Computed values

Crystal, Space group, Method, Remark, Formation energy [eV/atom], lab value
LaIrSi3, I4mm, PET-OMAD-S (machine-learned potential), -, -0.89, -
HfTiB2, P4/mmm, DFT-r2SCAN, -, -0.38, -
PdAs2, Pa-3, DFT-PBEsol, -, -0.34, -
In2BP3, I-4m2, DFT-PBE, -, 0.04, -
AgCuSn2, P-3m1, SevenNet-0 (machine-learned potential), -, -0.02, -
CsO3Br, R3m, PBE+D3(BJ), doubtful: it includes the strain energy of another functional's geometry, -0.75, formation enthalpy = -0.779 eV/atom (hexagonal)
TiRh2In, Fm-3m, DFT-PBEsol, -, -0.66, -
BaZn, Pm-3m, DFT-r2SCAN, -, -0.16, -
HgAl2S4, I-4, DFT-PBEsol, -, -0.84, -
ScYGaN3, P3m1, PET-MAD-S 1.6 (machine-learned potential), -, -1.40, -
CuZnSTe, R3m, DFT-PBEsol, -, -0.26, -
Na3VSe4, I-43m, DFT (LDA), doubtful: it includes the strain energy of another functional's geometry, -0.86, -
B2NAs, P-4m2, PBE+D3(BJ), -, 0.04, -
Sr4Te3O, Pm-3m, DFT (LDA), -, -1.73, -
LiAgSb2, P4/nmm, PET-OMAD-S (machine-learned potential), -, -0.17, -
rutile-type SiO2, -, DFT-PBEsol, -, -2.73, "formation enthalpy = -874.4 kJ/mol, or -3.0207 eV/atom (stishovite, 298 K)"
BaSn5, P6/mmm, DFT-r2SCAN, -, -0.15, -
BaMg2Sb2, P-3m1, DFT-PBEsol, -, -0.78, -
Pb2MgSe2Te, I4/mmm, DFT-PBEsol, -, -0.64, -
CdMgS2, R3m, PET-MAD-S 1.6 (machine-learned potential), -, -1.25, -
TiMoN2, P-6m2, DFT-PBEsol, -, -1.13, -
NbRuN, P4/nmm, DFT-r2SCAN, -, -0.69, -
TiAgAl2, I-4m2, DFT-r2SCAN, -, -0.16, -
In2BAsSb2, I-4m2, DFT (LDA), -, 0.21, -
MoSeTe, R3m, PET-OMat-S+D3(BJ) (machine-learned potential), -, -0.46, -
LaPS4, I-4, DFT-r2SCAN, doubtful: it includes the strain energy of another functional's geometry, -1.19, -
Pt2Ga3, P-3m1, PET-OMat-S (machine-learned potential), -, -0.59, -
LaRuGa, P4/nmm, DFT-PBEsol, -, -0.51, -
B4C3, R-3m, DFT-PBEsol, -, 0.22, -
RuIrGeV, P4mm, r2SCAN+SOC, -, -0.23, -
Hf2Si, I4/mcm, DFT-PBEsol, -, -0.80, formation enthalpy = -188.3 kJ/mol
TaRe, P4/nmm, WC, doubtful: it includes the strain energy of another functional's geometry, -0.15, -